{"compound": "TiO2:Sb (anatase, 4 Sb in place of Ti plus 1 vacant Ti site per 16 f.u.)", "system": "lowest arrangement found, stress-free", "method": "PBEsol", "remark": "the same calculation in r2SCAN+rVV10 missed its lab check; the rutile cell can't hold a distortion that may lower it; these methods wrongly put other TiO2 phases below rutile", "total-energy difference (this phase minus rutile) [meV per formula unit]": 48.1}